r2SCAN meta-GGA run on Pd5B2 (C2/c), (001) slab, B (out of PdB) termination above Pd (out of PdB) and Pd finished: E_vac − E_F = 4.40 eV
r2SCAN meta-GGA run on Ga2Pt3Ca (P6/mmm), (10-10) slab, CaPt termination above Ga finished: E_vac − E_F = 4.00 eV
r2SCAN meta-GGA run on Ba3Bi2O7 (I4/mmm), (103) surface, ending in half a plane of O over BiO, O and Ba finished: E_vac − E_F = 4.50 eV
r2SCAN meta-GGA run on Cd2Gd (P6/mmm), (0001) slab, Gd termination above 2 Cd finished: E_vac − E_F = 2.54 eV
r2SCAN meta-GGA run on covellite copper monosulfide, (10-10) slab, Cu (out of Cu3S) termination above Cu2S (out of Cu3S) and 4 S finished: E_vac − E_F = 5.19 eV
r2SCAN meta-GGA run on TiHfP (P-62m), (11-20) slab, 2 Ti termination above 3 P finished: E_vac − E_F = 2.94 eV
r2SCAN meta-GGA run on Al4CuPd3 (R3), (10-11) slab, CuAl termination above PdAl finished: E_vac − E_F = 4.33 eV
r2SCAN meta-GGA run on Mg2La (P63/mmc), (10-10) slab, La2Mg termination above 2 Mg finished: E_vac − E_F = 3.09 eV
r2SCAN meta-GGA run on CoNbB2 (Pnma), (100) slab, 2 Co termination above Nb finished: E_vac − E_F = 4.52 eV
r2SCAN meta-GGA run on TaHf3C4 (R-3m), (0001) slab, a half layer of Ta termination above C finished: E_vac − E_F = 3.58 eV
r2SCAN meta-GGA run on AlPtTm (Pnma), (001) slab, Tm termination above Pt finished: E_vac − E_F = 3.37 eV
r2SCAN meta-GGA run on Ba5InGa2 (I4/mcm), (101) surface, ending in In over Ba finished: E_vac − E_F = 2.82 eV
r2SCAN meta-GGA run on Cu3BiSe4 (I-42m), (110) slab, BiCuSe2 termination above Se finished: E_vac − E_F = 4.93 eV
r2SCAN meta-GGA run on Ti6CN2 (P42/mnm), (110) surface, ending in 3 Ti over Ti6C2N4 finished: E_vac − E_F = 3.55 eV
r2SCAN meta-GGA run on MnAl10 (Fd-3m), (110) surface, ending in 5 Al over 2 Al finished: E_vac − E_F = 4.26 eV
r2SCAN meta-GGA run on MnFeAl2 (I4/mmm), (101) surface, ending in half a plane of Mn over Al finished: E_vac − E_F = 4.00 eV
r2SCAN meta-GGA run on IrMg6 (Cmcm), (110) slab, Mg termination above 2 Mg finished: E_vac − E_F = 3.54 eV
r2SCAN meta-GGA run on RbHg2 (Imma), (011) surface, ending in Hg over Hg and Rb finished: E_vac − E_F = 2.67 eV
r2SCAN meta-GGA run on YCu2Si2 (I4/mmm), (103) surface, ending in Cu over Si finished: E_vac − E_F = 4.18 eV
r2SCAN meta-GGA run on Al4NiFe3 (P4/mmm), (001) slab, Al termination above Fe, Al, Fe, Al and Fe finished: E_vac − E_F = 4.50 eV
r2SCAN meta-GGA run on SrNi2P4 (Fddd), (111) surface, ending in Sr over 2 P finished: E_vac − E_F = 3.28 eV
r2SCAN meta-GGA run on TlZnSm (P63/mmc), (11-21) slab, a half layer of Sm termination above ZnTl finished: E_vac − E_F = 3.70 eV
r2SCAN meta-GGA run on Fe2Ti2Ba2As4O (I4/mmm), (101) slab, As termination above Fe finished: E_vac − E_F = 3.21 eV
r2SCAN meta-GGA run on NiPd3 (P4/mmm), (100) surface, ending in NiPd over 2 Pd finished: E_vac − E_F = 4.43 eV
r2SCAN meta-GGA run on Rh2YGeSi (I4mm), (103) slab, Rh termination above Ge finished: E_vac − E_F = 4.24 eV
r2SCAN meta-GGA run on Mn3Co20B6 (Fm-3m), (100) surface, ending in 4 Co over 4 Co and MnCo4B4 finished: E_vac − E_F = 4.56 eV
r2SCAN meta-GGA run on CuAg2GeS4 (I-4), (110) slab, a half layer of S termination above AgCu finished: E_vac − E_F = 5.46 eV
r2SCAN meta-GGA run on Pt3Nb2 (Immm), (011) slab, Pt termination above Pt and Nb finished: E_vac − E_F = 4.83 eV
r2SCAN meta-GGA run on Sn3La5O (I4/mcm), (101) slab, La termination above SnO finished: E_vac − E_F = 2.68 eV
r2SCAN meta-GGA run on Ir2Ti4O (Fd-3m), (111) slab, 3 Ti termination above 3 Ir finished: E_vac − E_F = 2.94 eV
r2SCAN meta-GGA run on Al2Tm3 (P42/mnm), (101) slab, Tm termination above Al finished: E_vac − E_F = 3.41 eV
r2SCAN meta-GGA run on cubic Laves phase Al2Lu, (111) slab, a half layer of Lu termination above 3 Al finished: E_vac − E_F = 2.83 eV